Calculations on the etch step (*Si)CF3 + HF(g) → *SiF + CHF3(g) (HF breaking the last C-Si back bond; once the site has reacted with 2 F2; C in place of the reacting Si atom) on Si(100)-(2×1), with one F on each dimer atom (1.18 nm² cell) with HSE06-D3(BJ)//r2SCAN+rVV10 with a CCSD(T) cluster correction (remark: not checked against measurements) yield an adsorption energy before reaction (negative if bound) of -0.24 eV.